Calculated properties

## m-ZrO2, Hf atom occupying a Zr lattice site adjacent to a Ge atom occupying a Zr lattice site, charge +1, spin 1/2, about C1 symmetry, nucleus: O with 1 Ge at 1.89 Å and 2 Zr at 2.14 to 2.28 Å, 2.63 Å from the atom with the most spin
HSE results
principal ¹⁷O hyperfine value (smallest in size): 3.25 MHz
principal ¹⁷O hyperfine value (middle in size): 3.57 MHz
principal ¹⁷O hyperfine value (largest in size): -15.8 MHz
core-polarization part of the isotropic ¹⁷O hyperfine coupling: 5.08 MHz

## monolayer of SnSe2 atop a polar Ga2Se3 monolayer isostructural with α-In2Se3, commensurate 1×1 on 1×1 cell with the polar layer strained, on reversal of that layer's dipole to point toward SnSe2 instead of away
r²SCAN+rVV10 results
remark: not checked against measurements; rough, as the gap is nearly or fully closed
change in the electrostatic potential step (vacuum above minus below): 2.417 V

## amorphous Ga-Zn oxide (Ga:Zn = 5:1), O atom (bonded to 2 Ga and 1 Zn; 2.71 Å from the defect) at an O vacancy holding one H (charge +1; as H on metal; the missing O was bonded to 3 Ga; nearest metals Ga at 1.6 Å, Ga at 1.9 Å, Ga at 2.3 Å, Ga at 3.2 Å and Ga at 3.6 Å)
HSE06 on r²SCAN geometries results
remark: such values missed their lab check; a learned potential made the glass; includes a lasting rearrangement of the glass
quadrupole coupling C_Q of ¹⁷O: 6.24 MHz

## SnS-type monolayer of SnGeS2 (Ge and S above, Sn and S below), initialized with a polar distortion and relaxed
HSE06 on r²SCAN+rVV10 geometries results
remark: not checked against measurements
in-plane 2D polarization: 454 pC/m
electrostatic potential step (vacuum above minus below): -0.460 V
effective charge of a metal atom over its polar displacement: 4.1 e

## Pb2ZrTiO6 (space group R3m), Cr interstitial defect
DD-RSH-CAM results
remark: a lower state may be missing; less sure for a partly filled d or f shell; this method missed its lab check
transition level above valence band (+2/+1): 3.10 eV
transition level below conduction band (+2/+1): 1.32 eV

## O vacancy near the amorphous La2O3/amorphous HfO2 interface, site with 3 Hf and 1 La neighbors in amorphous HfO2, 1.3 Å away from interface 1
r²SCAN results
remark: one site in one model; one charge is only metastable; the glass itself may hold the carrier; the defect moves or rebonds away from this site; a nearby site is lower; a lower state of another sort isn't counted; includes a wider rearrangement of the stack; a lower structure may be missing; the same calculation in HSE06 missed its lab check
transition level above valence band of amorphous La2O3 (+2/+1): 3.76 eV

## ZnSe, Pt atom occupying a Zn lattice site
r²SCAN results
remark: this charge state isn't settled
Bader charge of the Pt atom (defect charge +1): 0.19 e

## CF2 adsorbed on bare Ge(111), with adatoms and rest atoms (2×2), coverage 0.60 per nm², intact
r²SCAN+rVV10 results
remark: this method missed its lab check; at best metastable, as a reacted form is lower in r2SCAN+rVV10; a bond of the surface opens
adsorption energy (negative if bound): -1.96 eV

## third transition state for cleavage of the Si–Ge bond in the SiGe cluster model SiH(GeH3)2-GeH3 by NH2O⁻ in aqueous solution, 3 further explicit waters, etchant at 1 mol/L, associative path; at this point: H transfer
ωB97M-V/SMD//B3LYP-D4 results
intrinsic atomic orbital charge on the central Si: 0.73 e
intrinsic atomic orbital charge on the leaving Ge: -0.03 e

## amorphous indium gallium zinc oxide with an atomic ratio of In:Ga:Zn = 1:4:1, O atom (bonded to 4 Ga; 3.67 Å from the defect) at interstitial H (charge -1; as a hydroxyl; nearest metals Zn at 2.3 Å, Ga at 2.3 Å, In at 2.5 Å, Ga at 2.8 Å and Ga at 3.0 Å)
LAK on r²SCAN geometries results
remark: such values missed their lab check; a learned potential made the glass; metals trap two of the electrons, and in HSE06 such forms are almost never as stable as charge +1
quadrupole coupling C_Q of ¹⁷O: 1.95 MHz

## Ru (space group P63/mmc), cleavage through a sheet of Ta on Ru sites in the (0001) plane, 3.95 Ta per nm² or 1 per 4 primitive cells of the plane, neutral cell, cut between atomic planes 2.13 Å apart
PBEsol on rescaled r²SCAN geometries results
remark: not checked against measurements
change in the rigid work of separation per Ta atom (from the pure crystal's): -0.11 eV
peak traction (in rigid separation, estimated at r2SCAN's peak opening): 41.1 GPa
relative change in the peak traction (from the pure crystal's, estimated at r2SCAN's peak opening): -2.3 %

## O monomer on V(110)
GGA-PBEsol results
distance to the nearest V atom (at the easiest hop's saddle): 1.81 Å
height above the clean surface's outermost atom (at the easiest hop's saddle): 1.21 Å
Bader charge (at the easiest hop's saddle): -1.10 e
magnitude of its Hirshfeld spin moment (at the easiest hop's saddle): 0.00 μB

## TiN (space group Fm-3m), Cr atom occupying a Ti lattice site, chemical potentials bounded by the elemental phases or spontaneous vacancy formation, competing compounds not considered
RPBE on r²SCAN geometries results
remark: not checked against measurements
solution energy (Ti-rich, Cr from bulk Cr): 1.60 eV
solution energy (N-rich, Cr from bulk Cr): -0.16 eV

## hydroxylated hexagonal La2O3(0001), with 10.0 OH per nm², reaction O-H* + Ta(NMe2)5 → O-Ta(NMe2)4* + HNMe2 (first ligand exchange), 1.20 nm² cell
HSE06-D3(BJ)//r²SCAN+rVV10 results
remark: not checked against measurements
adsorption energy before reaction (negative if bound): -1.55 eV
reaction energy (from the separated reactants to the separated products): -2.05 eV
reaction energy (from the separated reactants to the separated products, at the best site found): -2.14 eV
reaction energy (from the separated reactants to the adsorbed products, before desorption): -2.26 eV
desorption energy of the gaseous product: 0.21 eV

## adsorbate-free W (110) facet, O atom (in C5H13O2Si; bonded to C and Si, and to W of the surface; one of 2 alike) of reacted Si(nPr)(OMe)3 (split into C5H13O2Si (on W) and CH3O (on W)), coverage 0.67 × 10¹⁴ cm⁻²
PBEsol ΔSCF on r²SCAN+rVV10 geometries results
remark: its lab check passed, but had no case like this; other products may be lower
core-level O 1s binding energy (from the Fermi level, calibrated to one measured line): 532.56 eV

## capacitor at V = 0 (film: wurtzite Al0.86B0.14N (0001), both electrodes: CoSi2 (111) with Si termination), 8 cation planes thick, ordered alloy with zigzag chains of the rarer cation, fluorite-type CoSi2 strained to fit the film, abrupt single-domain model, at the interface that the polarization points away from
r²SCAN+rVV10 results
remark: not checked against measurements; the electrode is strained by up to 7.1%; an electrode reconstructed
distance from the film's outermost cations to the electrode's first plane: 2.34 Å
buckling of the electrode's first plane: 0.28 Å
Bader charge of the nearer half of the electrode: 5.68 e/nm²
mean Bader charge of the film's outermost N: -2.30 e
greatest height of the film's N beyond its outermost cations: 0.67 Å

## AlN, Ti atom occupying an Al lattice site adjacent to a Li atom occupying an Al lattice site, charge +1, spin 1, about C1 symmetry, nucleus: Al with 4 N at 1.87 to 1.89 Å, 1.89 Å from the atom with the most spin
HSE results
remark: the ground state is unsure
quadrupole coupling eQVzz/h of ²⁷Al: 4.02 MHz
field-gradient asymmetry η: 0.76
net spin on the atom (in its Voronoi cell): -0.001 electrons
net s spin on the atom (in its PAW sphere): -0.003 electrons
net p spin on the atom (in its PAW sphere): -0.004 electrons
net d spin on the atom (in its PAW sphere): 0.005 electrons

## clean Ir(111) surface after uptake of 1.3 O atoms/nm², reaction O(g) → O(surface), 0.76 nm^2 surface supercell
rev-vdW-DF2//r²SCAN+rVV10 results
remark: r2SCAN+rVV10 missed its lab check
mean reaction energy (from zero up to this coverage): -5.01 eV

## amorphous Ga-Zn oxide (Ga:Zn = 1:1), Zn atom (bonded to 4 O; 3.42 Å from the defect) at interstitial H (charge -1; as H on metal; nearest metals Ga at 1.5 Å, Zn at 2.8 Å, Zn at 2.9 Å, Ga at 3.1 Å and Ga at 3.2 Å)
r²SCAN results
remark: not checked against measurements; a learned potential made the glass; usually not the lowest form at this charge; without the cell's charged background, about 0.2 eV higher per unit of positive charge; with the core hole its sign may differ
initial-state Zn 1s binding-energy shift (relative to its element's mean in the defect-free film): -0.31 eV
initial-state Zn 1s binding-energy shift (relative to the same atom without the defect): -0.09 eV

## gas-phase adduct of HfI4 with PH3 preceding protonolysis to Hf(PH2)I3 and HI, total electron spin 0
PBE0-D3(BJ)//ωB97X-D3(BJ) results
remark: not checked against measurements
enthalpy at 298 K relative to the separated reactants: -55.7 kJ/mol

## oxidative addition of NH3 to Ir(acac)(CO)2 to form IrH(acac)(NH2)(CO)2 in the gas phase, acac: acetylacetonate
PW6B95-D3(BJ)//ωB97X-D3(BJ) results
remark: the same calculation in ωB97M-V missed its lab check on transition metals' reaction enthalpies
reaction enthalpy at 298 K: 69.4 kJ/mol

## Ge–O bond cleavage of the Ge(GeH3)3–OGeH3 cluster (native GeOx model) by HCl in water, 3 extra explicit H2O, [preassociated etchant] = 1 M, associative mechanism
ωB97M-V/SMD//B3LYP-D4 results
remark: this method missed its lab check; the change with temperature is unreliable; rough, as its top isn't a saddle
Gibbs energy barrier at 80 °C (largest rise from the reactants or any minimum reached first): 32.5 kJ/mol
log10 of the Eyring rate per bond in s⁻¹ (80 °C, 1 mol/L of preassociated etchant): 8.1

## bare rutile GeO2(110), ordered monolayer of the carboxylic acid C9H18O2 (R-COOH → RCOO* + H*, R = octyl, H* on a surface anion), grafting density 2.8 molecules/nm², 1 per simulation cell
r²SCAN+rVV10 on rev-vdW-DF2 geometries results
remark: this kind of calculation missed its lab check; sensitive to the slab's thickness; such changes were mostly too negative
change in work function on coating (the step in the vacuum level, with no band bending): -2.69 eV

## bond scission in Mo(C6H6)(CO)3* to give Mo(C6H6)(CO)2* and CO* on Mo(110) with a pre-existing NH adlayer of density 9.1 nm⁻², cell cross-section 1.75 nm^2
harmonic transition-state theory on r²SCAN+rVV10//rev-vdW-DF2 results
remark: the same calculation in rev-vdW-DF2 missed its lab check on clean surfaces' barriers; the layer rearranges into a lower form than its reference; the barrier may be too high, as the path starts above the reactants' lowest state; counts from the reactant's rearranged layer; the top may be too high, as its layer is in a higher form than the reactant's; may be too fast, as any rise to the separated fragments isn't counted
log10 of the forward rate constant in s⁻¹ (200 °C): -1.5
log10 of the forward rate constant in s⁻¹ (300 °C): 1.0
log10 of the forward rate constant in s⁻¹ (400 °C): 2.7

## Al/Cu-terminated η2-CuAl(001) (axes b < c < a) with adsorbed cyclo[CH2CH2CHCHCH2CHCHCH]
rev-vdW-DF2 results
remark: this method missed its lab check
formation energy (against CH4(g) and H2(g)): 7.25 eV

## amorphous In-Ga mixed oxide with a molar In-to-Ga ratio of 1:1, O atom (bonded to 1 In and 2 Ga at 1.83 to 2.16 Å), quenched sample no. 8, free of defects
r²SCAN with semicore states results
remark: such values missed their lab check; a learned potential made the glass
quadrupole coupling C_Q of ¹⁷O: 5.20 MHz

## (100) HfF4, ligand transfer F* + SiCl3(CH3) → Cl* + SiFCl2(CH3), which hands Cl to a top Hf atom (originally bonded to 6 F), 1.52 nm^2 surface supercell
r²SCAN+rVV10 results
Bader charge of the reacting Hf atom at the transition state: 2.89 e
Bader charge of the reacting F atom at the transition state: -0.81 e
Bader charge of the reacting Si atom at the transition state: 2.94 e
Bader charge of the reacting Cl atom at the transition state: -0.65 e

## InP, C interstitial defect, neutral charge state, spin moment 2 μB, defect density 1×10²⁰ cm⁻³
HSE06 (partly with r²SCAN force constants) + T-matrix and Boltzmann transport results
remark: the same calculation in r2SCAN missed its lab check; leaves out scattering by the defect's spin or reorientation; rough, as an atom is too loosely held to be harmonic
lattice thermal conductivity at 200 K: 36.1 W/(m K)
lattice thermal conductivity at 400 K: 20.4 W/(m K)
lattice thermal conductivity at 600 K: 14.3 W/(m K)

## MgZnO2 (space group Pmc21), F interstitial defect, ordered alloy, chemical potentials referenced to the elemental phases
rev-vdW-DF2 with HSE06 band edges results
remark: a lower state may be missing; not checked against measurements
formation energy with Fermi level in mid gap: -0.68 eV
most stable charge with Fermi level in mid gap: -1 e

## amorphous In-Ga-Zn oxide (In:Ga:Zn = 3:2:1), O atom (bonded to 2 In, 1 Ga and 1 Zn; 3.70 Å from the defect) at interstitial H (charge +1; as a hydroxyl; nearest metals Ga at 2.4 Å, In at 2.6 Å, Ga at 2.7 Å, Ga at 2.7 Å and In at 3.2 Å)
r²SCAN results
remark: such values missed their lab check; a learned potential made the glass; the sign means little, as η is near 1
quadrupole coupling C_Q of ¹⁷O: -2.49 MHz
field-gradient asymmetry η: 0.90

## O vacancy near the interface between amorphous Al2O3 and monolayer MoS2, Al2O3 on top, within a-Al2O3, 3.7 Å beyond interface 1, first shell of 3 Al
HSE06+D3(BJ) results
remark: one site in one model; one charge is only metastable; includes a wider rearrangement of the stack; the defect moves or rebonds away from this site; not converged with the cell's size; a lower structure may be missing; this method missed its lab check; includes rebonding
mass-weighted displacement ΔQ between the charge states (+2/0): 15.0 amu^½ Å

## amorphous In-Zn oxide (In:Zn = 1:5), O vacancy holding one H (charge 0; as H on metal; the missing O was bonded to 1 In and 3 Zn; nearest metals Zn at 1.7 Å, Zn at 2.0 Å, Zn at 2.2 Å, In at 2.7 Å and Zn at 3.2 Å)
r²SCAN results
remark: not checked against measurements; a learned potential made the glass
standard deviation of the whole ESR pattern from In, Ga and H hyperfine splittings: 6.6 mT
standard deviation of the whole ESR pattern from In, Ga and H hyperfine splittings (without the nucleus that adds most): 2.4 mT
participation ratio of the spin (as a share of a cell of about 150 atoms): 0.066